[DFT-LDA] Ti3NiPd2Ge3 (Amm2): cell volume per atom = 14.3 Å³ per atom
[SevenNet-0 (machine-learned potential)] CuSiAsS (No. 160): Voigt–Reuss–Hill shear modulus = 23.02 GPa, Young's modulus (Voigt–Reuss–Hill average) = 62.14 GPa, single-crystal elastic constant C11 = 105.8 GPa, single-crystal elastic constant C12 = 60.54 GPa, single-crystal elastic constant C13 = 44.24 GPa, single-crystal elastic constant C33 = 111.3 GPa